compound, symmetry, theory, result
Sc3NiRh2Ga3, P-62m, r2SCAN, "unscreened free-electron (Drude) plasma energy 3.63 eV; minimum principal-axis bare plasma energy ħω_p,min 3.13 eV; lowest plasmon energy 14.26 eV; solar-weighted absorptance of an optically thick sample 40 %; T_vis of a 10 nm film 24 %; hyperbolic bandwidth 0.00 eV"
Nb6RuPd, Pm-3, r2SCAN, unscreened free-electron (Drude) plasma energy 3.60 eV; lowest plasmon energy 10.41 eV; plasmonic quality factor −ε1/ε2 at 633 nm 0.32; solar-weighted absorptance of an optically thick sample 32 %; T_vis of a 10 nm film 12 %; average interband ε₂ between 800 and 2500 nm 70
PtNi5, "Cmmm, no. 65", r2SCAN, "unscreened free-electron (Drude) plasma energy 6.66 eV; minimum principal-axis bare plasma energy ħω_p,min 6.57 eV; plasmonic quality factor −ε1/ε2 at 633 nm 0.67; solar-weighted absorptance of an optically thick sample 26 %; T_vis of a 10 nm film 18 %; hyperbolic bandwidth 0.00 eV"
L21 InAu2Gd, -, r2SCAN, unscreened free-electron (Drude) plasma energy 5.71 eV; lowest plasmon energy 12.28 eV; plasmonic quality factor −ε1/ε2 at 633 nm 0.87; solar-weighted absorptance of an optically thick sample 30 %; T_vis of a 10 nm film 35 %; average interband ε₂ between 800 and 2500 nm 43
Co2Ni5Cu, Immm, r2SCAN, "unscreened free-electron (Drude) plasma energy 5.69 eV; minimum principal-axis bare plasma energy ħω_p,min 5.14 eV; plasmonic quality factor −ε1/ε2 at 633 nm 0.58; solar-weighted absorptance of an optically thick sample 29 %; T_vis of a 10 nm film 19 %; hyperbolic bandwidth 0.00 eV"
SnPdBaGe2, "I4mm, no. 107", r2SCAN, "unscreened free-electron (Drude) plasma energy 5.19 eV; minimum principal-axis bare plasma energy ħω_p,min 4.09 eV; lowest plasmon energy 11.71 eV; solar-weighted absorptance of an optically thick sample 41 %; T_vis of a 10 nm film 27 %; hyperbolic bandwidth 0.00 eV"
Ti6Ge5, "Ibam, no. 72", r2SCAN, "unscreened free-electron (Drude) plasma energy 2.04 eV; minimum principal-axis bare plasma energy ħω_p,min 1.24 eV; lowest plasmon energy 19.00 eV; solar-weighted absorptance of an optically thick sample 47 %; T_vis of a 10 nm film 23 %; hyperbolic bandwidth 0.00 eV"
Al8Cu4Dy, "I4/mmm, no. 139", r2SCAN, "unscreened free-electron (Drude) plasma energy 4.49 eV; minimum principal-axis bare plasma energy ħω_p,min 4.42 eV; lowest plasmon energy 16.34 eV; plasmonic quality factor −ε1/ε2 at 633 nm 0.09; solar-weighted absorptance of an optically thick sample 33 %; T_vis of a 10 nm film 13 %"
Ca2SnSb4, P-4m2, r2SCAN+rVV10, "unscreened free-electron (Drude) plasma energy 4.40 eV; minimum principal-axis bare plasma energy ħω_p,min 1.31 eV; lowest plasmon energy 14.04 eV; solar-weighted absorptance of an optically thick sample 47 %; T_vis of a 10 nm film 39 %; hyperbolic bandwidth 0.69 eV"
PdYCa2Sr, "P4/mmm, no. 123", r2SCAN, "unscreened free-electron (Drude) plasma energy 2.63 eV; minimum principal-axis bare plasma energy ħω_p,min 2.40 eV; lowest plasmon energy 9.68 eV; plasmonic quality factor −ε1/ε2 at 633 nm 0.79; solar-weighted absorptance of an optically thick sample 37 %; T_vis of a 10 nm film 45 %"
CuRh4Nb5, "P4/mmm, no. 123", r2SCAN, "unscreened free-electron (Drude) plasma energy 6.05 eV; minimum principal-axis bare plasma energy ħω_p,min 4.89 eV; lowest plasmon energy 10.26 eV; plasmonic quality factor −ε1/ε2 at 633 nm 0.03; solar-weighted absorptance of an optically thick sample 33 %; T_vis of a 10 nm film 14 %"
AlAgCu2, "Pmmn, no. 59", r2SCAN, "unscreened free-electron (Drude) plasma energy 7.85 eV; minimum principal-axis bare plasma energy ħω_p,min 7.30 eV; lowest plasmon energy 13.35 eV; plasmonic quality factor −ε1/ε2 at 633 nm 2.8; solar-weighted absorptance of an optically thick sample 22 %; T_vis of a 10 nm film 54 %"
Al4RhY2Ge2, "I4/mmm, no. 139", r2SCAN, "unscreened free-electron (Drude) plasma energy 3.23 eV; minimum principal-axis bare plasma energy ħω_p,min 2.03 eV; lowest plasmon energy 15.93 eV; solar-weighted absorptance of an optically thick sample 51 %; T_vis of a 10 nm film 29 %; hyperbolic bandwidth 0.12 eV"
LaCoRuGe2, I-4m2, r2SCAN, "unscreened free-electron (Drude) plasma energy 3.76 eV; minimum principal-axis bare plasma energy ħω_p,min 2.93 eV; lowest plasmon energy 14.18 eV; solar-weighted absorptance of an optically thick sample 50 %; T_vis of a 10 nm film 29 %; hyperbolic bandwidth 0.00 eV"
In4Rh2Ba3, "C2/m, no. 12", r2SCAN, "unscreened free-electron (Drude) plasma energy 2.57 eV; minimum principal-axis bare plasma energy ħω_p,min 1.92 eV; lowest plasmon energy 10.26 eV; plasmonic quality factor −ε1/ε2 at 633 nm 0.22; solar-weighted absorptance of an optically thick sample 44 %; T_vis of a 10 nm film 34 %"
InNiPr, "P-62m, no. 189", r2SCAN, "unscreened free-electron (Drude) plasma energy 3.33 eV; minimum principal-axis bare plasma energy ħω_p,min 2.80 eV; lowest plasmon energy 12.69 eV; solar-weighted absorptance of an optically thick sample 42 %; T_vis of a 10 nm film 22 %; hyperbolic bandwidth 0.00 eV"
InPtBa2, "Cm, no. 8", r2SCAN+rVV10, "unscreened free-electron (Drude) plasma energy 2.79 eV; minimum principal-axis bare plasma energy ħω_p,min 2.41 eV; lowest plasmon energy 6.86 eV; plasmonic quality factor −ε1/ε2 at 633 nm 0.58; solar-weighted absorptance of an optically thick sample 46 %; T_vis of a 10 nm film 52 %"
Ti4V2Mo, R-3m, r2SCAN, "unscreened free-electron (Drude) plasma energy 3.04 eV; minimum principal-axis bare plasma energy ħω_p,min 2.97 eV; lowest plasmon energy 9.85 eV; plasmonic quality factor −ε1/ε2 at 633 nm 0.10; solar-weighted absorptance of an optically thick sample 39 %; T_vis of a 10 nm film 24 %"
Ga3InAg4La2, "P-4m2, no. 115", r2SCAN, "unscreened free-electron (Drude) plasma energy 4.89 eV; minimum principal-axis bare plasma energy ħω_p,min 4.41 eV; lowest plasmon energy 11.62 eV; plasmonic quality factor −ε1/ε2 at 633 nm 0.50; solar-weighted absorptance of an optically thick sample 37 %; T_vis of a 10 nm film 35 %"
V2Nb4Si5, "Ibam, no. 72", r2SCAN, "unscreened free-electron (Drude) plasma energy 2.65 eV; minimum principal-axis bare plasma energy ħω_p,min 2.00 eV; lowest plasmon energy 21.06 eV; solar-weighted absorptance of an optically thick sample 44 %; T_vis of a 10 nm film 23 %; hyperbolic bandwidth 0.00 eV"
Ru3Nb2Mg, "P4/mmm, no. 123", r2SCAN, "unscreened free-electron (Drude) plasma energy 2.95 eV; minimum principal-axis bare plasma energy ħω_p,min 2.17 eV; lowest plasmon energy 12.32 eV; solar-weighted absorptance of an optically thick sample 42 %; T_vis of a 10 nm film 12 %; hyperbolic bandwidth 0.00 eV"
Mg2Pt5Ga, Pbam, r2SCAN, "unscreened free-electron (Drude) plasma energy 3.74 eV; minimum principal-axis bare plasma energy ħω_p,min 3.52 eV; lowest plasmon energy 17.94 eV; plasmonic quality factor −ε1/ε2 at 633 nm 0.26; solar-weighted absorptance of an optically thick sample 36 %; T_vis of a 10 nm film 15 %"
GaIr5Nb4, "Pmmm, no. 47", r2SCAN, "unscreened free-electron (Drude) plasma energy 5.79 eV; minimum principal-axis bare plasma energy ħω_p,min 3.65 eV; lowest plasmon energy 13.53 eV; solar-weighted absorptance of an optically thick sample 37 %; T_vis of a 10 nm film 14 %; hyperbolic bandwidth 0.00 eV"
Pt3RuSr2Ge4, "P-4m2, no. 115", r2SCAN, "unscreened free-electron (Drude) plasma energy 3.88 eV; minimum principal-axis bare plasma energy ħω_p,min 2.58 eV; lowest plasmon energy 14.38 eV; plasmonic quality factor −ε1/ε2 at 633 nm 0.29; solar-weighted absorptance of an optically thick sample 41 %; T_vis of a 10 nm film 29 %"
Pd3Te4, "C2/m, no. 12", r2SCAN, "unscreened free-electron (Drude) plasma energy 4.11 eV; minimum principal-axis bare plasma energy ħω_p,min 3.68 eV; plasmonic quality factor −ε1/ε2 at 633 nm 0.91; solar-weighted absorptance of an optically thick sample 29 %; T_vis of a 10 nm film 30 %; average interband ε₂ between 800 and 2500 nm 57"
Sn4Au3AgCa2, "P-4m2, no. 115", r2SCAN, "unscreened free-electron (Drude) plasma energy 5.24 eV; minimum principal-axis bare plasma energy ħω_p,min 5.17 eV; lowest plasmon energy 12.03 eV; plasmonic quality factor −ε1/ε2 at 633 nm 0.14; solar-weighted absorptance of an optically thick sample 38 %; T_vis of a 10 nm film 34 %"
IrMg2Sc3, "Cmmm, no. 65", r2SCAN, "unscreened free-electron (Drude) plasma energy 2.45 eV; minimum principal-axis bare plasma energy ħω_p,min 2.10 eV; lowest plasmon energy 12.77 eV; plasmonic quality factor −ε1/ε2 at 633 nm 0.22; solar-weighted absorptance of an optically thick sample 44 %; T_vis of a 10 nm film 29 %"
Ga4InZn, "C2/m, no. 12", r2SCAN, "unscreened free-electron (Drude) plasma energy 6.93 eV; minimum principal-axis bare plasma energy ħω_p,min 6.12 eV; lowest plasmon energy 12.81 eV; plasmonic quality factor −ε1/ε2 at 633 nm 1.4; solar-weighted absorptance of an optically thick sample 15 %; T_vis of a 10 nm film 10 %"
EuKGeS4, "P2_1, no. 4", r2SCAN+rVV10, "unscreened free-electron (Drude) plasma energy 0.63 eV; minimum principal-axis bare plasma energy ħω_p,min 0.27 eV; lowest plasmon energy 15.61 eV; solar-weighted absorptance of an optically thick sample 85 %; T_vis of a 10 nm film 92 %; hyperbolic bandwidth 0.00 eV"
Al2Zr3Sc, "Pnma, no. 62", r2SCAN, "unscreened free-electron (Drude) plasma energy 2.10 eV; minimum principal-axis bare plasma energy ħω_p,min 1.45 eV; lowest plasmon energy 15.49 eV; plasmonic quality factor −ε1/ε2 at 633 nm 0.07; solar-weighted absorptance of an optically thick sample 41 %; T_vis of a 10 nm film 21 %"
AlRu4Ti3, "Pmmm, no. 47", r2SCAN, "unscreened free-electron (Drude) plasma energy 4.23 eV; minimum principal-axis bare plasma energy ħω_p,min 3.35 eV; lowest plasmon energy 15.18 eV; solar-weighted absorptance of an optically thick sample 45 %; T_vis of a 10 nm film 12 %; hyperbolic bandwidth 0.00 eV"
Ni2Ti2Zr, "P4/mbm, no. 127", r2SCAN, "unscreened free-electron (Drude) plasma energy 2.83 eV; minimum principal-axis bare plasma energy ħω_p,min 2.18 eV; lowest plasmon energy 15.51 eV; plasmonic quality factor −ε1/ε2 at 633 nm 0.18; solar-weighted absorptance of an optically thick sample 37 %; T_vis of a 10 nm film 21 %"